DFT results

RuCo4NiIn2 (space group R-3m) was studied in PBEsol, where its N(E) within ~0.2 eV of EF equals 0.858 states/eV per atom, its DOS spin polarization near EF equals -46.04 % and its maximum spin magnetic moment on a single atom equals 1.390 μB.
Within SevenNet-0 (machine-learned potential), MgSnO2 (space group Pmmn) is found to have a volume of 14.9 Å³/atom.
Within TM, Eu2O3 (space group P-3m1) (on the lattice of Lu2O3) is found to have a magnetic moment of 2.40 μ_B/atom.
Within PET-OMat-S (machine-learned potential), TbPtC2 (space group Amm2) (-2% uniaxial strain along [100]) is found to have a strain energy of 2.685 meV/atom and an applied uniaxial stress (σ > 0 for tension) of -2.787 GPa.
Within PBEsol, Ca2FeRu3Si2P2 (space group Iba2) is found to have a calculated band gap of 0.00 eV.
Cs2AuP (space group Cmcm) was studied in MS2 (remark: doubtful: it includes the strain energy of another functional's geometry), where its formation energy equals -0.44 eV/atom.
ZrNb (space group Pmm2) was studied in r2SCAN, where its volume equals 20.4 Å³/atom.
Hf2SSeTe2 (space group Pmm2) was studied in PBEsol, where its density ρ equals 7.295 g/cm³, its mean nearest-neighbor separation equals 2.611 Å, its cell length a equals 3.650 Å, its unit-cell parameter b equals 12.20 Å, its c-axis lattice parameter equals 7.390 Å and its average distance from the Hf site to the atoms in its nearest-neighbour shell equals 2.632 Å.
EuFCl (space group P4/nmm) (-1% uniaxial strain along [001]) was studied in HSE06, where its magnetic moment equals 2.33 μ_B/atom.
ZrVNi2Si4 (space group P4mm) was studied in r2SCAN, where its N(E) within ~0.2 eV of EF equals 0.402 states/eV per atom, its DOS spin polarization near EF equals 2.52 % and its maximum spin magnetic moment on a single atom equals 0.420 μB.
bcc Nb (-3% uniaxial strain along [001], other dimensions held) was studied in r2SCAN, where its N(E) within ~0.2 eV of EF equals 1.442 states/eV per atom, its avg. Fermi velocity vF equals 5.831 10⁵ m/s, its strain energy equals 12.97 meV/atom and its applied uniaxial stress (σ > 0 for tension) equals -8.145 GPa.
Within SOGGA, MnCoZrSi2 (space group I-4m2) is found to have a formation energy of -0.77 eV/atom.
Within HSE06+BSE, La3NbO7 (space group Cmcm) (+2.4% uniaxial strain along [010]) (remark: doubtful) is found to have an Eb^exc of the direct-exciton ground state of 0.751 eV, a lowest dipole-allowed exciton energy of 4.063 eV and a refractive index at 589 nm including excitonic effects of 2.244.
PdAu5Ag4 (space group Cmmm) was studied in LDA (remark: doubtful: it includes the strain energy of another functional's geometry), where its formation energy equals -0.04 eV/atom.
Within PBEsol, Y4CoCuPd (space group P2/m) is found to have a volume of 21.9 Å³/atom.
Mg3YTe4 (space group Cmmm) (+1% biaxial strain in the (001) plane) was studied in r2SCAN, where its cell length a equals 8.746 Å, its unit-cell parameter b equals 12.26 Å, its c-axis lattice parameter equals 4.172 Å, its density ρ equals 4.991 g/cm³, its mean nearest-neighbor separation equals 3.005 Å and its shortest Te–neighbor distance in the first coordination shell equals 2.958 Å.